DFT results

HSE predicts that the (10-10) surface plane of Cd<sub>6</sub>Se<sub>5</sub>Te (P31m, no. 157) (6.5 Å thick) has an electron affinity of 3.7 eV.

HSEsol gives an ultrathin sheet of ordered Hf<sub>0.75</sub>Ti<sub>0.25</sub>Se<sub>2</sub> (P2/m, no. 10) (2-layer) (remark: doubtful: this k-mesh is coarse for a metal) an electron affinity of 5.2 eV.

OFR2 predicts that the (100) surface plane of CdSn<sub>2</sub>Te<sub>3</sub> (I4/mmm, no. 139) (8.8 Å thick) has an electron affinity of 4.2 eV.

PBEsol+D3 predicts that the (100) surface plane of In<sub>2</sub>GaAl<sub>2</sub>Sb<sub>5</sub> (I-4m2, no. 119) (6.7 Å thick) has an electron affinity of 4.5 eV.